Calculations on rhombohedral MgSc2MnO6 [R-3] with DFT (PBEsol) yield a lowest zone-centre optic mode frequency (negative when imaginary) of 223.6 cm-1.

With DFT (r2SCAN), we obtain for a (001)-oriented surface of orthorhombic SnO2 [Pnma] (film 16.9 angstroms in thickness) a surface energy γ of 0.9 J/m².

With DFT (r2SCAN), we obtain for tetragonal LaRhP [I41md] an a-axis length of 4.144 Å and a unit-cell parameter c of 14.36 Å. Experimentally, it has a = 4.185 Å.

With BEEF-vdW, we obtain for Ir_Fe (site 2 of 4) in cubic Fe13Ge3 [Pm-3m] (1/26 substitution) (remark: doubtful: it includes the strain energy of another functional's geometry) a substitution energy of 0.1 eV.

Calculations on monoclinic AgMnBr3 [C2/m] with MACE-MPA-0 (machine-learned potential) yield a volume of 30 Å3/atom.

With hybrid DFT (HSE06), we obtain for a (11-20)-oriented surface of rhombohedral BaPdAg2 [R-3m] (film 6.9 angstroms in thickness) a work function Φ of 3.3 eV.

Calculations on a (0001)-oriented surface of rhombohedral CdPbO3 [R-3] (film 10.0 angstroms in thickness) with LAK yield a conduction band minimum below the vacuum level of 5.3 eV.

Calculations on a 2D form of monoclinic Sb2S3 [P21/m] (number of layers: 3) with DFT-LDA yield an electron effective mass of 0.34 m_e.

With HSE12s, we obtain for a neutral H interstitial in HfPdCu [P4/nmm] (24-atom cell) a mean density of states in a window of roughly ±0.4 eV centred on EF of 0.240 states/eV per atom.

With DFT (PBEsol), we obtain for tetragonal CoNi5Ga2 [I4/mmm] an incompressibility of 206 GPa.

With rVV10, we obtain for Sn_Bi (site 3 of 3) in trigonal ScBi3Sb2Te9 [P3m1] (1/9 substitution) a substitution energy of 0.0 eV.

With DFT-LDA, we obtain for a neutral Ti-on-Mo antisite in Ti4Mo [P-1] (30-atom cell) a mean density of states in a window of roughly ±0.4 eV centred on EF of 1.457 states/eV per atom.

Calculations on the (11-20) surface of TiCuAl [P-6m2] (8.4 Å film) with HSEsol yield a calculated bandgap energy of 0.0 eV.

With hybrid DFT (HSE06), we obtain for neutral Sr_i in orthorhombic Sr3Pd4Sb4 [Pmmm] (pure-element reservoirs, 33-atom supercell) (remark: doubtful: it includes the strain energy of another functional's geometry) a formation energy of 1.2 eV.

Calculations on Ge_Al (site 1 of 2) in triclinic Ga3Al2BAs6 [P1] (1/4 substitution) with DFT (r2SCAN) yield a substitution energy of 1.9 eV.

Calculations on a (100)-oriented surface of monoclinic PbO2 [C2/m] (film 7.8 angstroms in thickness) with DFT (r2SCAN) yield an average nearest-neighbor distance of 2.132 Å, a slab thickness d between the centres of the outermost atoms of 7.101 Å and a minimum interatomic distance of 2.116 Å.

With DFT (PBEsol), we obtain for a (100)-oriented surface of tetragonal Hf2Ni2Sn [P42/mnm] (film 3.5 angstroms in thickness) a mean density of states in a window of roughly ±0.4 eV centred on EF of 1.054 states/eV per atom.

With DFT-LDA, we obtain for monoclinic Ca4IrPt [C2/c] a calculated bandgap energy of 0.0 eV.

Calculations on Rb2HOCl [P21/m] with DFT (PBEsol) yield a volume of 24 Å3/atom.

With SOGGA, we obtain for trigonal CuSbF6 [P-31c] a mean density of states in a window of roughly ±0.4 eV centred on EF of 0.593 states/eV per atom.

With hybrid DFT (HSE06), we obtain for Cu_Cd in monoclinic MgCd2ZnO4 [C2/m] (1/8 substitution) a calculated widest DOS gap near the Fermi level EF of 2.092 eV, a calculated E_LUMO − E_HOMO of 2.092 eV, a total magnetization of the cell of 1 μB and a largest atomic spin magnetic moment of 0.745 μB.

Calculations on Co_Ru in monoclinic Hf2RuSi2 [C2/m] (1/6 substitution) with DFT (PBEsol) yield a mean density of states in a window of roughly ±0.4 eV centred on EF of 0.506 states/eV per atom.

Calculations on Sb_Se (site 1 of 2) in monoclinic Cd5SSe2Te2 [Cm] (1/6 substitution) with hybrid DFT (HSE06) yield a calculated widest DOS gap near the Fermi level EF of 1.180 eV and a calculated E_LUMO − E_HOMO of 0.000 eV.

Calculations on tetragonal Ti8CuNi2Pt [I4/mmm] with BEEF-vdW yield a mean density of states in a window of roughly ±0.4 eV centred on EF of 0.871 states/eV per atom and an E_mix (ref. Ti4NiPt and Ti4CuNi, both P4/mmm) of -4.807 meV per atom.

With DFT (r2SCAN), we obtain for monoclinic ZrNbV4Ir2 [Pm] a ΔEf of -0.4 eV/atom.

With SevenNet-0 (machine-learned potential), we obtain for monoclinic BaCuSn [C2/m] (remark: doubtful: it relaxed to a cell whose proportions differ from the given one's by over 8%) a volume of 29 Å3/atom.

Calculations on Ta_V in tetragonal Ti2VFe [P4/mmm] (1/8 substitution) with DFT-LDA yield a mean density of states in a window of roughly ±0.4 eV centred on EF of 1.089 states/eV per atom.

Calculations on neutral H_i in orthorhombic Sc5Ge3 [Fmmm] (supercell of 32 atoms) with vdW-DF3-opt2 yield a mean density of states in a window of roughly ±0.4 eV centred on EF of 1.018 states/eV per atom.

With DFT (r2SCAN), we obtain for trigonal HgZn5Se2Te4 [P3] an a-axis length of 7.378 Å and a unit-cell parameter c of 7.026 Å.

Calculations on Ir substituting for Au in A15 Ta3Au [Pm-3n] (1 in 8) with PET-MAD-S 1.6 (machine-learned potential) yield a substitution energy of -1.4 eV.

Calculations on S_Se (4-fold site) in tetragonal NaSe2 [I-42d] (1/32 substitution) with DFT (PBEsol) yield a calculated widest DOS gap near the Fermi level EF of 1.143 eV and a calculated E_LUMO − E_HOMO of 1.143 eV.

Calculations on N_O (site 3 of 3) in triclinic CuTiO3 [P-1] (1/18 substitution) with DFT-LDA (remark: doubtful) yield a total magnetization of the cell of 0.000 μB and a largest atomic spin magnetic moment of 0.000 μB.